* Mn3PtRu2Sb3 (P3m1): PET-OMat-S (machine-learned potential) frequency of the lowest Γ-point optical mode (negative values denote imaginary frequencies) 27.91 cm-1
* TaSi2C3 (P3m1): PET-OMat-S (machine-learned potential) frequency of the lowest Γ-point optical mode (negative values denote imaginary frequencies) 38.55 cm-1
* ordered Ba$_{0.5}$Sr$_{0.5}$ZrO$_3$ (P4/mmm, no. 123): DFT (PBEsol) frequency of the lowest Γ-point optical mode (negative values denote imaginary frequencies) -116.0 cm-1, orientationally averaged electronic relative permittivity ε$_r$,∞ 4.789, direction-averaged n(0) 2.188, birefringence (n$_e$ − n$_o$) 0.001
* SrCo$_2$ (Fd-3m, no. 227): DFT (PBEsol) (remark: doubtful) frequency of the lowest Γ-point optical mode (negative values denote imaginary frequencies) 22.80 cm-1
* Ta$_3$SbO$_{10}$ (Pm, no. 6): MACE-MPA-0 (machine-learned potential) frequency of the lowest Γ-point optical mode (negative values denote imaginary frequencies) 39.10 cm-1
* berndtite (SnS$_2$) (P-3m1, no. 164), +0.5% [1-100] uniaxial strain: PBE+D3(BJ) frequency of the lowest Γ-point optical mode (negative values denote imaginary frequencies) 197.3 cm-1
* Ba$_2$SrPb$_3$O$_9$ (Pm, no. 6): MACE-MPA-0 (machine-learned potential) frequency of the lowest Γ-point optical mode (negative values denote imaginary frequencies) 20.20 cm-1
* alpha-Bi: r2SCAN meta-GGA frequency of the lowest Γ-point optical mode (negative values denote imaginary frequencies) 87.72 cm-1
* InGaS3 (R3c), -3% biaxial strain in the (0001) plane: SevenNet-l3i5+D3(BJ) (machine-learned potential) frequency of the lowest Γ-point optical mode (negative values denote imaginary frequencies) 44.47 cm-1
* ordered Ge$_{0.75}$Si$_{0.25}$ (P-4m2, no. 115): vdW-DF frequency of the lowest Γ-point optical mode (negative values denote imaginary frequencies) 81.41 cm-1
* SrAlSn (P6$_3$/mmc, no. 194): MACE-MPA-0 (machine-learned potential) frequency of the lowest Γ-point optical mode (negative values denote imaginary frequencies) 40.33 cm-1
* PtNiCu$_2$Al$_4$ (Pmm2, no. 25): PET-OMat-S (machine-learned potential) frequency of the lowest Γ-point optical mode (negative values denote imaginary frequencies) 63.73 cm-1